When CuAg12In3 in P4/mmm is calculated with r2SCAN, the PDOS(E_F) of copper 3d orbitals per eV per atom of Cu is 0.076, the PDOS(E_F) of silver 4d orbitals per eV per atom of Ag is 0.043, the PDOS(E_F) of indium 5s orbitals per eV per atom of In is 0.10 and the PDOS(E_F) of indium 5p orbitals per eV per atom of In is 0.52.
We ran r2SCAN on WNiIr in Imm2 and found that its PDOS(E_F) of tungsten 5d orbitals per eV per atom of W is 0.60, its PDOS(E_F) of nickel 3d orbitals per eV per atom of Ni is 0.68 and its PDOS(E_F) of iridium 5d orbitals per eV per atom of Ir is 0.39.
We ran r²SCAN+rVV10 on gold diantimonide in Cmcm, #63 and found that its PDOS(E_F) of gold 5d orbitals per eV per atom of Au is 0.082, its PDOS(E_F) of antimony 5s orbitals per eV per atom of Sb is 0.039 and its PDOS(E_F) of antimony 5p orbitals per eV per atom of Sb is 0.50.
We ran r²SCAN+rVV10 on Ir4SnBi12 in Im-3, #204 and found that its PDOS(E_F) of iridium 5d orbitals per eV per atom of Ir is 0.24, its PDOS(E_F) of tin 5s orbitals per eV per atom of Sn is 0.045, its PDOS(E_F) of tin 5p orbitals per eV per atom of Sn is 1.14, its PDOS(E_F) of bismuth 6s orbitals per eV per atom of Bi is 0.036 and its PDOS(E_F) of bismuth 6p orbitals per eV per atom of Bi is 0.21.
We ran r²SCAN+rVV10 on GdYZr2Sb2 in I4mm and found that its PDOS(E_F) of gadolinium 5d orbitals per eV per atom of Gd is 0.73, its PDOS(E_F) of gadolinium 4f orbitals per eV per atom of Gd is 0.027, its PDOS(E_F) of yttrium 4d orbitals per eV per atom of Y is 0.80, its PDOS(E_F) of zirconium 4d orbitals per eV per atom of Zr is 0.95, its PDOS(E_F) of antimony 5s orbitals per eV per atom of Sb is 0.007 and its PDOS(E_F) of antimony 5p orbitals per eV per atom of Sb is 0.070.
We ran r2SCAN on YZr2InN in P4/mmm and found that its PDOS(E_F) of yttrium 4d orbitals per eV per atom of Y is 0.72, its PDOS(E_F) of zirconium 4d orbitals per eV per atom of Zr is 1.25, its PDOS(E_F) of indium 5s orbitals per eV per atom of In is 0.008, its PDOS(E_F) of indium 5p orbitals per eV per atom of In is 0.10 and its PDOS(E_F) of nitrogen 2p orbitals per eV per atom of N is 0.078.
We ran r2SCAN on ScIr2Zn in P4/mmm, #123 and found that its PDOS(E_F) of scandium 3d orbitals per eV per atom of Sc is 0.18, its PDOS(E_F) of iridium 5d orbitals per eV per atom of Ir is 0.30 and its PDOS(E_F) of zinc 3d orbitals per eV per atom of Zn is 0.015.
When CaCuBi in P63/mmc, #194 is calculated with r²SCAN+rVV10, the PDOS(E_F) of calcium 3d orbitals per eV per atom of Ca is 0.043, the PDOS(E_F) of copper 3d orbitals per eV per atom of Cu is 0.008, the PDOS(E_F) of bismuth 6s orbitals per eV per atom of Bi is 0.002 and the PDOS(E_F) of bismuth 6p orbitals per eV per atom of Bi is 0.017.
When Ba3ZnIn4 in Pmmn, #59 is calculated with r2SCAN, the PDOS(E_F) of barium 5d orbitals per eV per atom of Ba is 0.61, the PDOS(E_F) of zinc 3d orbitals per eV per atom of Zn is 0.007, the PDOS(E_F) of indium 5s orbitals per eV per atom of In is 0.018 and the PDOS(E_F) of indium 5p orbitals per eV per atom of In is 0.36.
We ran r2SCAN on CeAg2UO2Se2 in P4mm, #99 and found that its PDOS(E_F) of selenium 4p orbitals per eV per atom of Se is 0.085.
When Fe2Pd6Zn in Fmmm, #69 is calculated with r2SCAN, the PDOS(E_F) of iron 3d orbitals per eV per atom of Fe is 0.54, the PDOS(E_F) of palladium 4d orbitals per eV per atom of Pd is 0.20 and the PDOS(E_F) of zinc 3d orbitals per eV per atom of Zn is 0.006.
We ran r2SCAN on BaPd4P2 in P42/mnm, #136 and found that its PDOS(E_F) of barium 5d orbitals per eV per atom of Ba is 0.32, its PDOS(E_F) of palladium 4d orbitals per eV per atom of Pd is 0.41 and its PDOS(E_F) of phosphorus 3p orbitals per eV per atom of P is 0.54.
When Sc4Rh3Au in P4/mmm, #123 is calculated with r2SCAN, the PDOS(E_F) of scandium 3d orbitals per eV per atom of Sc is 0.35, the PDOS(E_F) of rhodium 4d orbitals per eV per atom of Rh is 0.20 and the PDOS(E_F) of gold 5d orbitals per eV per atom of Au is 0.095.
When TaRh2Pt4 in C2/m is calculated with r2SCAN, the PDOS(E_F) of tantalum 5d orbitals per eV per atom of Ta is 0.42, the PDOS(E_F) of rhodium 4d orbitals per eV per atom of Rh is 1.07 and the PDOS(E_F) of platinum 5d orbitals per eV per atom of Pt is 0.81.
When Sr2Pt4ZnGa3 in P-4m2 is calculated with r2SCAN, the PDOS(E_F) of strontium 4d orbitals per eV per atom of Sr is 0.37, the PDOS(E_F) of platinum 5d orbitals per eV per atom of Pt is 0.36, the PDOS(E_F) of zinc 3d orbitals per eV per atom of Zn is 0.009, the PDOS(E_F) of gallium 4s orbitals per eV per atom of Ga is 0.094 and the PDOS(E_F) of gallium 4p orbitals per eV per atom of Ga is 0.51.
We ran r2SCAN on Ni2Sb in P4/nmm and found that its PDOS(E_F) of nickel 3d orbitals per eV per atom of Ni is 0.73, its PDOS(E_F) of antimony 5s orbitals per eV per atom of Sb is 0.063 and its PDOS(E_F) of antimony 5p orbitals per eV per atom of Sb is 0.39.
We ran r2SCAN on Mg4Pd5Bi4 in R3m and found that its PDOS(E_F) of palladium 4d orbitals per eV per atom of Pd is 0.23, its PDOS(E_F) of bismuth 6s orbitals per eV per atom of Bi is 0.022 and its PDOS(E_F) of bismuth 6p orbitals per eV per atom of Bi is 0.62.
We ran r2SCAN on SrY5 in Cm and found that its PDOS(E_F) of strontium 4d orbitals per eV per atom of Sr is 0.55 and its PDOS(E_F) of yttrium 4d orbitals per eV per atom of Y is 0.93.
We ran r2SCAN on HfNb2Sb in Cmcm, #63 and found that its PDOS(E_F) of hafnium 5d orbitals per eV per atom of Hf is 0.63, its PDOS(E_F) of niobium 4d orbitals per eV per atom of Nb is 0.61, its PDOS(E_F) of antimony 5s orbitals per eV per atom of Sb is 0.010 and its PDOS(E_F) of antimony 5p orbitals per eV per atom of Sb is 0.070.
We ran r2SCAN on YbPtP in P-6m2, #187 and found that its PDOS(E_F) of ytterbium 5d orbitals per eV per atom of Yb is 0.25, its PDOS(E_F) of ytterbium 4f orbitals per eV per atom of Yb is 3.11, its PDOS(E_F) of platinum 5d orbitals per eV per atom of Pt is 0.24 and its PDOS(E_F) of phosphorus 3p orbitals per eV per atom of P is 0.29.
We ran r2SCAN on Y4BiN3 in P63/mmc and found that its PDOS(E_F) of yttrium 4d orbitals per eV per atom of Y is 0.39, its PDOS(E_F) of bismuth 6s orbitals per eV per atom of Bi is 0.012, its PDOS(E_F) of bismuth 6p orbitals per eV per atom of Bi is 0.43 and its PDOS(E_F) of nitrogen 2p orbitals per eV per atom of N is 0.043.
When MgIn5 in P4/mmm, #123 is calculated with r2SCAN, the PDOS(E_F) of indium 5s orbitals per eV per atom of In is 0.13 and the PDOS(E_F) of indium 5p orbitals per eV per atom of In is 0.31.
When Cu3Ag in Cmmm, #65 is calculated with r2SCAN, the PDOS(E_F) of copper 3d orbitals per eV per atom of Cu is 0.091 and the PDOS(E_F) of silver 4d orbitals per eV per atom of Ag is 0.055.
We ran r2SCAN on UIrGa in P-62m, #189 and found that its PDOS(E_F) of uranium 6d orbitals per eV per atom of U is 0.21, its PDOS(E_F) of uranium 5f orbitals per eV per atom of U is 1.07, its PDOS(E_F) of iridium 5d orbitals per eV per atom of Ir is 0.10, its PDOS(E_F) of gallium 4s orbitals per eV per atom of Ga is 0.011 and its PDOS(E_F) of gallium 4p orbitals per eV per atom of Ga is 0.12.